Simulation summary

When AlW2O6 (P42/mnm, tetragonal) is calculated with DFT (r2SCAN), the ρ is 8.82 g/cm3, the ΔE vs. competing phases is 23 meV per atom and the cohesive energy (E_coh) is 6.55 eV atom⁻¹.
When Ta7MoSi16 (P222, orthorhombic) is calculated with DFT (r2SCAN), the formation energy per atom is -0.41 eV atom⁻¹.
We ran r2SCAN+rVV10 on PoO(TeO3) (Pca21, orthorhombic) and found that its formation energy per atom is -1.12 eV atom⁻¹.
When cuprite Cu2O is calculated with HSE06+D3, the calculated band gap Eg is 2.07 eV. As measured, it has a band gap of 2.2 eV (cuprite).
We ran DFT (r2SCAN) on Ni3In2S2 (R-3m, rhombohedral) and found that its modulus of rigidity is 41 GPa and its elastic modulus is 105 GPa.
When M-DyTaO4 is calculated with hybrid DFT (HSE06) (remark: 4f levels left out), the calculated band gap Eg is 5.71 eV.
When TaNb2O3 (001) (P4/mmm, tetragonal) is calculated with DFT (PBEsol), the surface energy is 1.74 J/m².
We ran DFT (r2SCAN) on Ta6Au5C4 (R-3m, rhombohedral) and found that its volume per atom is 14.4 Å³ per atom.
We ran DFT (r2SCAN) on W2N3 (P63/mcm) and found that its volume per atom is 10.8 Å³ per atom.
We ran hybrid DFT (HSE06) on NdCuO3 (R-3c, rhombohedral) (remark: 4f levels left out) and found that its calculated band gap Eg is 1.89 eV.
We ran DFT (r2SCAN) on inverse spinel MgGa2O4 (P4122, tetragonal) (elements: metals) and found that its lowest formation energy of an AB + BA antisite defect pair is 0.25 eV.
When brownmillerite-type Ca2MnGaO5 (Ima2, orthorhombic) is calculated with DFT (r2SCAN), the volume per atom is 12.2 Å³ per atom.
When LaUS2 (P4/nmm, tetragonal) is calculated with DFT (r2SCAN), the maximum atomic magnetic moment μ_max is 2.43 μ_B, the spontaneous magnetization is 0.35 T, the magnitude of the spin polarization at the Fermi level is 3 % and the energy change from FM to the most stable non-FM ordering is 7.4 meV per magnetic atom.
We ran r2SCAN+rVV10 on Cs2SnWN4 (I-4, tetragonal) and found that its ρ is 6.31 g/cm3 and its cohesive energy (E_coh) is 4.56 eV atom⁻¹.
We ran HSE06+D3 on Cs8Li5Cu3Te8 (P-6m2, hexagonal) and found that its calculated direct band gap is 2.15 eV, its calculated fundamental gap including spin–orbit effects is 1.97 eV, its ρ is 4.79 g/cm3 and its ΔE vs. competing phases is 60 meV per atom.
We ran DFT (r2SCAN) on Hf2SiC (P63/mmc) and found that its magnetization M is 0.00 μ_B/atom.